{"formula": "near-interfacial oxygen vacancy in the GeO2/Ge(001) system", "case": "1.9 Å into the amorphous GeO2 from interface 1, total charge 0, reaction: Ge-Ge + H2O → Ge-OH + H-Ge", "xc": "hybrid DFT (HSE06)", "remark": "one path at one site in one model; may include a change elsewhere in the stack; the products have a lower arrangement; not checked against measurements", "energy change from the isolated neutral site and gaseous H2O to the final state [eV]": 0.59}